PBEsol+U predicts that MgZnCd2S2Se2 in Pm has an average volume per atom of 24.2 Å³ per atom. DFT (LDA) gives KLiHgS2 in I-4m2 an average volume per atom of 21.2 Å³ per atom.